[PBEsol on r²SCAN geometries] substitutional P on the Ti site in amorphous TiSi, average over sites (remark: not checked against measurements; a learned potential made the glass; other atoms move most in some hops; some hops don't start from their lowest state; some hops differ from the host atom's; sites were chosen for an easy hop of the host's atom): ΔE_a vs Ti self-diffusion, vacancy hop (barrier difference − binding) = -0.18 eV